Simulation summary

formula; symmetry; method; remark; energy of mixing from CuFe2O4 and CoFe2O4 in the I41/amd structure [meV/atom]
cubic cobalt copper iron oxide (CoCuFe₄O₈); F4̄3m; PBE; doubtful: it includes the strain energy of another functional's geometry; -5.226